Computed values

According to r2SCAN with half a core hole, an O atom (neighbours Ga at 1.85 Å (which has 4 O), Zn at 1.93 Å (4 O), Zn at 2.09 Å (3 O), Zn at 2.13 Å (3 O); 3.22 Å from the defect) at an O vacancy (charge 0; the missing O was bonded to 1 Ga and 3 Zn; nearest metals Zn at 1.5 Å, Zn at 1.6 Å, Zn at 1.9 Å, Ga at 1.9 Å and Zn at 3.7 Å) in gallium zinc oxide (amorphous, 1 Ga per 1 Zn) (1 eV broadening applied, energy calibrant: measured ZnO peak) (remark: such values missed their lab check; a learned potential made the glass) has an onset of the O K-edge absorption (where the cross-section reaches 0.25 Mb) of 532.07 eV, a centroid of the O K-edge absorption (over 528 to 548 eV) of 539.21 eV, a peak energy of the O K-edge absorption (1st of 3 peaks) of 534.1 eV, a peak energy of the O K-edge absorption (2nd of 3 peaks) of 538.2 eV and a peak energy of the O K-edge absorption (3rd of 3 peaks) of 542.6 eV.
At the LAK with a full core hole on r2SCAN geometries level, an O atom (of a hydroxyl; neighbours Ga at 1.87 Å (which has 4 O), Ga at 2.19 Å (5 O); H at 0.972 Å; 0.97 Å from the defect) at interstitial H (charge +1; as a hydroxyl; nearest metals Ga at 2.3 Å, Ga at 2.8 Å, Ga at 2.9 Å, Zn at 2.9 Å and Ga at 3.1 Å) in gallium zinc oxide (amorphous, 5 Ga per 1 Zn) (1 eV broadening applied, energy calibrant: measured ZnO peak) (remark: such values missed their lab check; a learned potential made the glass) shows an onset of the O K-edge absorption (where the cross-section reaches 0.25 Mb) of 533.59 eV, a centroid of the O K-edge absorption (over 528 to 548 eV) of 539.09 eV, a peak energy of the O K-edge absorption (1st of 2 peaks) of 536.3 eV and a peak energy of the O K-edge absorption (2nd of 2 peaks) of 539.3 eV.
At the LAK with a full core hole on r2SCAN geometries level, an O atom (neighbours Ga at 1.82 Å (which has 5 O), Ga at 1.92 Å (5 O), Ga at 1.98 Å (5 O); 2.2 Å from the defect) at an O vacancy (charge 0; the missing O was bonded to 3 Ga; nearest metals Ga at 1.4 Å, Ga at 1.5 Å, Ga at 2.8 Å, Ga at 3.2 Å and Ga at 3.3 Å) in Ga2O3 in the amorphous state (1 eV broadening applied, energy calibrant: measured ZnO peak) (remark: such values missed their lab check; a learned potential made the glass) shows an onset of the O K-edge absorption (where the cross-section reaches 0.25 Mb) of 533.01 eV, a centroid of the O K-edge absorption (over 528 to 548 eV) of 538.98 eV, a peak energy of the O K-edge absorption (1st of 3 peaks) of 534.9 eV, a peak energy of the O K-edge absorption (2nd of 3 peaks) of 538.6 eV and a peak energy of the O K-edge absorption (3rd of 3 peaks) of 540.9 eV.
At the r2SCAN with a full core hole level, an O atom (neighbours Ga at 1.81 Å (which has 4 O), Zn at 1.97 Å (4 O), Zn at 2.04 Å (5 O)) in amorphous InGaZnO4 (cooled at 3 K/ps) (defect-free, quenched sample 6, 1 eV broadening, energy scale calibrated to ZnO's measured peak) (remark: such values missed their lab check; a learned potential made the glass) shows an onset of the O K-edge absorption (where the cross-section reaches 0.25 Mb) of 531.72 eV, a centroid of the O K-edge absorption (over 528 to 548 eV) of 538.40 eV, a peak energy of the O K-edge absorption (1st of 2 peaks) of 534.0 eV and a peak energy of the O K-edge absorption (2nd of 2 peaks) of 541.0 eV.
At the LAK with a full core hole on r2SCAN geometries level, an O atom (neighbours Zn at 1.99 Å (which has 4 O), In at 2.15 Å (6 O), In at 2.19 Å (5 O), Zn at 2.23 Å (5 O)) in a-InGaZnO (In:Ga:Zn = 2:1:3) (sample 5, generated by quenching, no defect introduced, smeared by 1 eV, energy axis anchored to the peak position measured for ZnO) (remark: such values missed their lab check; a learned potential made the glass) shows an onset of the O K-edge absorption (where the cross-section reaches 0.25 Mb) of 531.50 eV, a centroid of the O K-edge absorption (over 528 to 548 eV) of 538.07 eV, a peak energy of the O K-edge absorption (1st of 3 peaks) of 533.2 eV, a peak energy of the O K-edge absorption (2nd of 3 peaks) of 537.5 eV and a peak energy of the O K-edge absorption (3rd of 3 peaks) of 545.7 eV.
At the r2SCAN with half a core hole level, an O atom (neighbours In at 2.04 Å (which has 4 O), Zn at 2.07 Å (4 O), In at 2.10 Å (6 O), In at 2.11 Å (6 O)) in amorphous In-Ga-Zn oxide (In:Ga:Zn = 2:1:1) (defect-free, quenched sample 7, 1 eV broadening, energy scale calibrated to ZnO's measured peak) (remark: such values missed their lab check; a learned potential made the glass) shows an onset of the O K-edge absorption (where the cross-section reaches 0.25 Mb) of 531.56 eV, a centroid of the O K-edge absorption (over 528 to 548 eV) of 538.84 eV, a peak energy of the O K-edge absorption (1st of 3 peaks) of 533.1 eV, a peak energy of the O K-edge absorption (2nd of 3 peaks) of 536.6 eV and a peak energy of the O K-edge absorption (3rd of 3 peaks) of 546.6 eV.
At the r2SCAN with half a core hole level, an O atom (neighbours Ga at 1.91 Å (which has 5 O), In at 2.08 Å (5 O), In at 2.13 Å (5 O)) in amorphous In-Ga oxide (In:Ga = 1:1) (defect-free, quenched sample 5, 1 eV broadening, energy scale calibrated to ZnO's measured peak) (remark: such values missed their lab check; a learned potential made the glass) shows an onset of the O K-edge absorption (where the cross-section reaches 0.25 Mb) of 531.41 eV, a centroid of the O K-edge absorption (over 528 to 548 eV) of 538.84 eV, a peak energy of the O K-edge absorption (1st of 3 peaks) of 533.0 eV, a peak energy of the O K-edge absorption (2nd of 3 peaks) of 535.6 eV and a peak energy of the O K-edge absorption (3rd of 3 peaks) of 540.9 eV.
At the r2SCAN with half a core hole level, an O atom (neighbours Ga at 1.79 Å (which has 3 O), Ga at 1.87 Å (4 O), Zn at 2.01 Å (4 O); 3.62 Å from the defect) at an O vacancy (charge +2; the missing O was bonded to 1 In, 1 Ga and 1 Zn; nearest metals In at 2.1 Å, Zn at 2.3 Å, Ga at 2.6 Å, Ga at 3.7 Å and Ga at 3.9 Å) in a-InGaZnO (In:Ga:Zn = 1:2:1) (1 eV broadening applied, energy calibrant: measured ZnO peak) (remark: such values missed their lab check; a learned potential made the glass) shows an onset of the O K-edge absorption (where the cross-section reaches 0.25 Mb) of 532.08 eV, a centroid of the O K-edge absorption (over 528 to 548 eV) of 539.23 eV, a peak energy of the O K-edge absorption (1st of 4 peaks) of 534.5 eV, a peak energy of the O K-edge absorption (2nd of 4 peaks) of 535.6 eV, a peak energy of the O K-edge absorption (3rd of 4 peaks) of 538.2 eV and a peak energy of the O K-edge absorption (4th of 4 peaks) of 541.8 eV.